Calculated properties

monoclinic LiNdS2 (Pm, #6)
functional: r2SCAN meta-GGA
E_hull (compound itself excluded from the hull): 75 meV per atom

monoclinic Li2FeO3 (Cc, #9)
functional: r2SCAN+U
E_hull (compound itself excluded from the hull): 5 meV per atom

monoclinic Mg(OH)2·H2O (C2, #5)
functional: vdW-DF-cx
E_hull (compound itself excluded from the hull): 45 meV per atom

NaVN2 (I-42d)
functional: r2SCAN meta-GGA
E_hull (compound itself excluded from the hull): -51 meV per atom

monoclinic NiVO(PO4) (C2/c, #15)
functional: r2SCAN+U
E_hull (compound itself excluded from the hull): -20 meV per atom

MnFe2TiO6 (R3)
functional: r2SCAN+U
E_hull (compound itself excluded from the hull): 28 meV per atom

cubic Fe4Pt9Au3 (Pm-3m, #221)
functional: r2SCAN meta-GGA
E_hull (compound itself excluded from the hull): 46 meV per atom
DOS(EF): 0.41 per eV per atom

CrWO3F3 (P1)
functional: r2SCAN+U
E_hull (compound itself excluded from the hull): 109 meV per atom

K2Te5 (Cmcm)
functional: r2SCAN+rVV10
E_hull (compound itself excluded from the hull): -4 meV per atom

orthorhombic TaVO4 (Pnc2, #30)
functional: r2SCAN+rVV10
E_hull (compound itself excluded from the hull): 12 meV per atom

tetragonal Zn4Te3S (I-42m, #121)
functional: r2SCAN+rVV10
E_hull (compound itself excluded from the hull): 30 meV per atom

orthorhombic Li2ZrF6 (Fddd, #70)
functional: r2SCAN meta-GGA
E_hull (compound itself excluded from the hull): 49 meV per atom

hexagonal MgMnVTe3 (P-6m2, #187)
functional: r2SCAN+rVV10
E_hull (compound itself excluded from the hull): 24 meV per atom

NpFeSi2 (P21/m)
functional: r2SCAN meta-GGA
E_hull (compound itself excluded from the hull): -18 meV per atom
DOS(EF): 0.54 per eV per atom

orthorhombic Cs2PtIrO4 (Amm2, #38)
functional: r2SCAN meta-GGA
E_hull (compound itself excluded from the hull): 55 meV per atom

trigonal CuAlP2Se6 (P-31c, #163)
functional: r2SCAN+rVV10
E_hull (compound itself excluded from the hull): 6 meV per atom

rhombohedral Ho3AlS6 (R3, #146)
functional: r2SCAN meta-GGA
E_hull (compound itself excluded from the hull): 87 meV per atom

monoclinic LiTi2V2O6 (C2/m, #12)
functional: r2SCAN meta-GGA
E_hull (compound itself excluded from the hull): 9 meV per atom

tetragonal Au2In3Sb (I-42d, #122)
functional: r2SCAN meta-GGA
E_hull (compound itself excluded from the hull): 49 meV per atom
DOS(EF): 0.32 per eV per atom

TiNi6Si (P4/mmm)
functional: r2SCAN meta-GGA
E_hull (compound itself excluded from the hull): 6 meV per atom
E_coh per atom: 5.10 eV atom⁻¹
DOS(EF): 0.31 per eV per atom

Rh3CuGa2 (P-3m1)
functional: r2SCAN meta-GGA
E_hull (compound itself excluded from the hull): -13 meV per atom

tetragonal NaCuSe (P4/nmm, #129)
functional: DFT (PBE)
E_hull (compound itself excluded from the hull): 43 meV per atom

monoclinic HoPt2Ge2 (P21/c, #14)
functional: DFT (PBE)
E_hull (compound itself excluded from the hull): 9 meV per atom

orthorhombic ZrTi2O2 (Cmmm, #65)
functional: r2SCAN meta-GGA
E_hull (compound itself excluded from the hull): 31 meV per atom
DOS(EF): 0.33 per eV per atom